First-principles data

Compound & Space group & Case & Method & Remark & Result \\
\hline
GaAl3N4 & Cc & neutral Al vacancy (site 2 of 3), 32-atom cell & HSEsol & - & theoretical HOMO-LUMO gap 1.393 eV; total spin moment m$_{s}$ of the cell 1 Bohr magnetons; largest local magnetic moment (spin contribution) 0.556 Bohr magnetons \\
ordered Y$_{2}$NiSi$_{0.5}$Ge$_{1.5}$ & Cm, no. 8 & - & hybrid DFT (HSE06) & - & density of states within about 0.4 eV of the Fermi energy 0.493 states/eV per atom \\
Hf$_{3}$Ta$_{2}$NbC$_{6}$ & P$\bar{3}$m1, no. 164 & neutral Ta-on-Hf antisite (site 2 of 2), 36-atom cell & hybrid DFT (HSE06) & - & density of states within about 0.4 eV of the Fermi energy 0.228 states/eV per atom \\
TaWN$_{2}$ & Cmc2$_{1}$, no. 36 & Bi at the Ta position, 1 in 8 & optB86b-vdW & - & density of states within about 0.4 eV of the Fermi energy 0.366 states/eV per atom \\
Ta2MoSi2 & P4/mbm & (100) surface, 9.8 Å film & hybrid DFT (HSE06) & - & density of states within about 0.2 eV of the Fermi energy 0.319 states/eV per atom \\
LaAgCdP$_{2}$ & P3m1, no. 156 & neutral P-on-Cd antisite, 30-atom cell, from the pure elements & DFT-LDA & doubtful: it includes the strain energy of another functional's geometry & formation energy 2.24 eV \\
ordered CsRbTe$_{0.5}$S$_{0.5}$Se$_{2}$ & Cm, no. 8 & - & hybrid DFT (HSE06) & - & ρ 3.949 g/cc; average distance from each atom to its closest neighbor 2.842 Å; cell length a 11.42 Å; b lattice parameter 8.012 Å; c 8.390 Å; cell angle beta (conventional cell) 91.84 degrees \\
MgPt$_{6}$Al & P4/mmm, no. 123 & neutral missing Pt atom (next to 4 Al and 8 Pt), 32-atom cell & DFT (PBEsol) & - & density of states within about 0.4 eV of the Fermi energy 0.685 states/eV per atom \\
MgZn4O5 & R3m & N substituting for O (site 4 of 5), 20% N & PBEsol+D3(BJ) & doubtful & total spin moment m$_{s}$ of the cell 0.149 Bohr magnetons; largest local magnetic moment (spin contribution) 0.089 Bohr magnetons \\
(101) PdTl$_{2}$ surface & I4/mcm, no. 140 & 6.5 Å film & HSEsol+SOC & - & density of states within about 0.2 eV of the Fermi energy 0.390 states/eV per atom \\
Ba$_{4}$SrAu$_{2}$O$_{8}$ & I4/mmm, no. 139 & neutral Sr-on-Ba antisite, 30-atom cell & DFT (r2SCAN) & - & mean radial displacement of the defect's first coordination shell (positive outward) -0.069 Å; largest host-atom relaxation distance 0.097 Å \\
(100) Ti$_{2}$Pd$_{2}$Ag surface & P4/mbm, no. 127 & 3.7 Å film & DFT (r2SCAN) & - & average distance from each atom to its closest neighbor 2.629 Å; z$_{max}$ − z$_{min}$ of the slab's atomic positions 3.199 Å; shortest interatomic contact 2.583 Å \\